Simulation summary

Task: estimate the PET-MAD-S 1.6+D3(BJ) (machine-learned potential) result for YSO (Cmce).
Answer: shear modulus (Hill average) 49.54 GPa, Young's modulus (Hill average) 128.6 GPa, Poisson's ratio (Hill average) 0.298, longitudinal speed of sound in a polycrystal 6.092 km/s, transverse speed of sound in a polycrystal 3.267 km/s and elastic Debye temperature 428.1 K

Q: What does PET-OMAD-S (machine-learned potential) give for cubic Ag1 Sc2 Sn1 (Fm-3m)?
A: The shear modulus (Hill average) is 27.70 GPa, the Young's modulus (Hill average) is 74.59 GPa, the elastic constant C11 is 93.82 GPa, the elastic constant C12 is 74.42 GPa, the elastic constant C44 is 54.04 GPa and the Poisson's ratio (Hill average) is 0.346.

Q: What does DFT-PBEsol give for KNaMg2Bi2 (P4mm)?
A: The shear modulus (Hill average) is 12.17 GPa, the Young's modulus (Hill average) is 30.92 GPa, the elastic constant C11 is 53.25 GPa, the elastic constant C12 is 7.58 GPa and the elastic constant C13 is 13.36 GPa.

Task: estimate the SevenNet-0 (machine-learned potential) result for tetragonal As2 Ba1 Ni1 Ru1 (I-4m2) (remark: doubtful: it relaxed to a cell whose proportions differ from the given one's by over 8%).
Answer: shear modulus (Hill average) 20.51 GPa, Young's modulus (Hill average) 55.93 GPa, elastic constant C11 115.4 GPa, elastic constant C12 50.41 GPa, elastic constant C13 54.98 GPa and elastic constant C33 75.86 GPa